DFT results

crystal; system; method; remark; ⁶⁷Zn C_Q [MHz]
amorphous In-Zn oxide (In:Zn = 1:3); "Zn atom (bonded to 5 O; 3.01 Å from the defect) at interstitial H (charge -1; as H on metal; nearest metals Zn at 1.7 Å, Zn at 1.8 Å, Zn at 2.5 Å, Zn at 2.6 Å and Zn at 3.0 Å)"; HSE06 on r2SCAN geometries; "such values missed their lab check; a learned potential made the glass; usually not the lowest form at this charge; includes a lasting rearrangement of the glass"; 21.5
amorphous mixed oxide of indium, gallium and zinc in the atomic proportions 1:3:2; Zn atom (bonded to 5 O at 1.95 to 2.16 Å), defect-free, quenched sample 1; HSE06 on r2SCAN geometries; "such values missed their lab check; a learned potential made the glass"; -14.3